## Ni<sub>3</sub>Ru<sub>3</sub>Mo<sub>2</sub> in P-6m2, Ag on the Ru site, substituted fraction x = 1/9
r2SCAN results
lattice constant a: 5.369 angstrom
c: 4.190 angstrom
average distance from the dopant site to its 12 nearest neighbors: 2.682 angstrom
atomic volume change ΔΩ/Ω<sub>0</sub>: 0.980 %

## YSr<sub>2</sub>SbO<sub>6</sub> in R-3
HSE06 results
lattice constant a: 5.860 angstrom
c: 14.14 angstrom
crystallographic density D<sub>x</sub>: 5.707 g/cm³
average nearest-neighbor distance ⟨d<sub>NN</sub>⟩: 2.115 angstrom
shortest interatomic distance: 1.982 angstrom

## Sc<sub>4</sub>AsS<sub>2</sub> in P2<sub>1</sub>/m, Si on the As site, substituted fraction x = 1/4
r2SCAN results
lattice constant a: 3.701 angstrom
b: 12.19 angstrom
c: 6.254 angstrom
average distance from the dopant site to its 6 nearest neighbors: 2.774 angstrom
atomic volume change ΔΩ/Ω<sub>0</sub>: 0.370 %

## potassium tetrafluorobromate(III) in I4/mcm, Se on the F site, substituted fraction x = 1/16
HSE06 results
lattice constant a: 6.532 angstrom
c: 11.43 angstrom
average distance from the dopant atom to the nearest neighboring atom: 2.290 angstrom
atomic volume change ΔΩ/Ω<sub>0</sub>: 9.993 %

## InYSe<sub>3</sub> in P2<sub>1</sub>/m
HSE06 results
lattice constant a: 7.367 angstrom
b: 4.170 angstrom
c: 10.90 angstrom
crystallographic density D<sub>x</sub>: 4.679 g/cm³
average nearest-neighbor distance ⟨d<sub>NN</sub>⟩: 2.651 angstrom
β (conventional cell): 110.9 deg

## Sc4As3Te in Cmmm, Lu substituting for Sc (next to 5 As and 1 Te), 1 in 16
r2SCAN results
lattice constant a: 7.924 angstrom
b: 11.18 angstrom
c: 3.940 angstrom
average distance from the dopant site to its 6 nearest neighbors: 2.834 angstrom
atomic volume change ΔΩ/Ω<sub>0</sub>: 0.691 %

## Ga<sub>4</sub>As<sub>3</sub>Sb in Cm, Se on the Sb site (site 2 of 2), substituted fraction x = 1/6
r2SCAN results
lattice constant a: 7.091 angstrom
b: 4.093 angstrom
c: 26.82 angstrom
average distance from the dopant site to its 4 nearest neighbors: 2.565 angstrom
atomic volume change ΔΩ/Ω<sub>0</sub>: -0.145 %

## orthorhombic K3HWOS4 in Pmn2_1, P-on-S substitution (site 2 of 3), substituted fraction x = 1/16
HSE06 results
lattice constant a: 9.665 angstrom
b: 6.508 angstrom
c: 8.305 angstrom
average distance from the dopant atom to the nearest neighboring atom: 1.430 angstrom
atomic volume change ΔΩ/Ω<sub>0</sub>: 0.991 %

## AlIn<sub>6</sub>P<sub>7</sub> in R3m, Zn on the In site (site 4 of 6), with 16.7% zinc
r2SCAN results
lattice constant a: 4.087 angstrom
c: 69.90 angstrom
average distance from the dopant site to its 4 nearest neighbors: 2.416 angstrom
atomic volume change ΔΩ/Ω<sub>0</sub>: -3.582 %

## Sc2InN3 in P4/nmm
r2SCAN results
lattice constant a: 3.224 angstrom
c: 13.72 angstrom
crystallographic density D<sub>x</sub>: 5.745 g/cm³
average nearest-neighbor distance ⟨d<sub>NN</sub>⟩: 2.244 angstrom
shortest interatomic distance: 2.211 angstrom

## SnPb<sub>3</sub>S<sub>4</sub> in Pm
rVV10 results
lattice constant a: 6.021 angstrom
b: 4.241 angstrom
c: 8.483 angstrom

## Y<sub>8</sub>Sb<sub>3</sub>Te<sub>4</sub>S in R-3m, W on the Sb site, substituted fraction x = 1/6
r2SCAN results
lattice constant a: 8.605 angstrom
c: 21.45 angstrom
average distance from the dopant site to its 6 nearest neighbors: 2.765 angstrom
atomic volume change ΔΩ/Ω<sub>0</sub>: 0.271 %

## Zn<sub>3</sub>MgO<sub>4</sub> in Cc
r2SCAN results
lattice constant a: 6.484 angstrom
b: 11.23 angstrom
c: 6.110 angstrom

## CaNi4Si6 in I-42m, Sb substituting for Si (8-fold site), 1 in 18
r2SCAN results
lattice constant a: 6.137 angstrom
c: 8.408 angstrom
average distance from the dopant site to its 8 nearest neighbors: 2.689 angstrom
atomic volume change ΔΩ/Ω<sub>0</sub>: 2.597 %

## CsCl-type RuTi, As on the Ru site, substituted fraction x = 1/16
r2SCAN results
lattice constant a: 3.071 angstrom
average distance from the dopant site to its 8 nearest neighbors: 2.699 angstrom
atomic volume change ΔΩ/Ω<sub>0</sub>: 0.403 %

## rutile magnesium fluoride in P4<sub>2</sub>/mnm
HSE06 results
lattice constant a: 4.641 angstrom
c: 3.054 angstrom
experiment: a = 4.621 Å (tetragonal)